* bimolecular gas-phase insertion step GeH2 + AlF3 → Al(GeH2F)F2: transition-state theory with Eckart tunneling on CCSD(T)//ωB97X-D3(BJ) (remark: the same calculation in ωB97M-V missed its lab check on rates; overstated, as the saddle lies below the reactants; may be far slower at low pressure; its basis overbinds saddles with such heavy atoms, so the barrier is probably too low) log10 of the bimolecular rate constant in cm³/(molecule·s) at 100 °C (high-pressure limit) -9.5, log10 of the bimolecular rate constant in cm³/(molecule·s) at 200 °C (high-pressure limit) -9.6, log10 of the bimolecular rate constant in cm³/(molecule·s) at 300 °C (high-pressure limit) -10.1, log10 of the bimolecular rate constant in cm³/(molecule·s) at 400 °C (high-pressure limit) -10.5
* bimolecular gas-phase insertion step SiCl2 + SiH(CH3)3 → CH3SiH(CH3)SiCl2CH3: transition-state theory with Eckart tunneling on ωB97M-V//ωB97X-D3(BJ) (remark: this method missed its lab check on rates; may be far slower at low pressure) log10 of the bimolecular rate constant in cm³/(molecule·s) at 100 °C (high-pressure limit) -30.5, log10 of the bimolecular rate constant in cm³/(molecule·s) at 200 °C (high-pressure limit) -27.3, log10 of the bimolecular rate constant in cm³/(molecule·s) at 300 °C (high-pressure limit) -25.1, log10 of the bimolecular rate constant in cm³/(molecule·s) at 400 °C (high-pressure limit) -23.6